With r2SCAN, we obtain for SrAl<sub>2</sub>C<sub>2</sub> [P-3m1, no. 164] (biaxial ε<sub>∥</sub> = +0.8%, (0001) plane) an a-axis lattice constant of 3.547 angstrom, a length of lattice vector c of 6.569 angstrom, a ρ of 3.843 g cm⁻³, a mean nearest-neighbour (NN) spacing of 2.251 angstrom, a smallest first-neighbour distance of aluminum of 2.102 angstrom and a largest Al–ligand distance in the first coordination shell of 2.130 angstrom. With r2SCAN, we obtain for Ti<sub>6</sub>Al<sub>3</sub>C<sub>2</sub>N [Cm, no. 8] (biaxial ε<sub>∥</sub> = -2.4%, (010) plane) an a-axis lattice constant of 5.115 angstrom, a lattice parameter b of 9.188 angstrom, a length of lattice vector c of 6.903 angstrom, a ρ of 4.291 g cm⁻³, a mean nearest-neighbour (NN) spacing of 2.239 angstrom and a smallest first-neighbour distance of carbon of 2.055 angstrom.